Calculated properties

## tetragonal Cs2EuP4O12 in I-4, no. 82
r²SCAN results
mean electron effective mass: 0.52 electron masses

## tetragonal ZrPd4Zn2In in P4/mmm, no. 123
r²SCAN results
interband ε2 (3 eV): 16
interband ε2 (5 eV): 7.6

## monoclinic MgIn in Cm, no. 8
r²SCAN results
plasma frequency: 7.25 eV
rms Fermi velocity: 10.9 ×10⁵ m/s
resistivity times mean free path: 10.9 ×10⁻¹⁶ Ω m²
lowest plasma frequency: 6.26 eV
highest plasma frequency: 7.73 eV
resistivity times mean free path along best axis: 9.72 ×10⁻¹⁶ Ω m²

## rhombohedral Pt6Ga8Al in R-3, no. 148
r²SCAN results
colour CIELAB (L*): 74
colour CIELAB (a*): 0.00
colour CIELAB (b*): -4
colour CIELAB (C*): 4